Calculated properties

| crystal | system | functional | remark | log10 of an upper bound on the fraction of collisions that lead to reaction at 100 °C in the high-pressure limit | log10 of an upper bound on the fraction of collisions that lead to reaction at 200 °C in the high-pressure limit | log10 of an upper bound on the fraction of collisions that lead to reaction at 300 °C in the high-pressure limit | log10 of an upper bound on the fraction of collisions that lead to reaction at 400 °C in the high-pressure limit |
|---|---|---|---|---|---|---|---|
| gas-phase proton-transfer reaction AlH2F + H2 → AlH3 + HF | - | collision-limit rate theory on ωB97M-V//ωB97X-D3(BJ) | this method missed its lab check on rates; no saddle was found, and the real rate may be far lower | -24.6 | -19.4 | -16.1 | -13.7 |
| the gas-phase protolysis HfHF3 + H2 → HfH2F2 + HF | - | collision-limit rate theory on ωB97M-V//ωB97X-D3(BJ) | this method missed its lab check on rates; no saddle was found, and the real rate may be far lower | -29.7 | -23.3 | -19.1 | -16.2 |
| gas-phase ligand exchange Sc(Me-amd)Cp2 + AlCl3 → Sc(Me-amd)CpCl + AlCpCl2 | Me-amd: N,N'-dimethylacetamidinate | collision-limit rate theory on ωB97M-V//ωB97X-D3(BJ) | not checked against measurements; no saddle was found, and the real rate may be far lower; the pair may be trapped as a complex | -1.6 | -0.9 | -0.6 | -0.4 |
| vapor-phase conversion of RhCl(PF3)2 to Rh(CH3CH(CH3)O)(PF3)2 by protonolysis with CH3CH(CH3)OH (byproduct HCl) | - | collision-limit rate theory on ωB97M-V//ωB97X-D3(BJ) | this method missed its lab check on rates; no saddle was found, and the real rate may be far lower | -12.7 | -10.5 | -9.1 | -8.1 |